Q: What does DFT (PBEsol) give for Fe2Sb3 [R-3c] (remark: without LO-TO splitting)?
A: The maximum zone-center phonon frequency (no LO-TO splitting) is 278 cm-1.

Task: estimate the MACE-MPA-0 (machine-learned potential) result for ZrNbNO3 [P21] (remark: without LO-TO splitting).
Answer: maximum zone-center phonon frequency (no LO-TO splitting) 710 cm-1

Task: estimate the DFT (PBEsol) result for Y2NiP [Amm2] (remark: without LO-TO splitting).
Answer: maximum zone-center phonon frequency (no LO-TO splitting) 287 cm-1

Task: estimate the DFT (PBEsol) result for La2Sc3 [R-3m] (remark: without LO-TO splitting).
Answer: maximum zone-center phonon frequency (no LO-TO splitting) 193 cm-1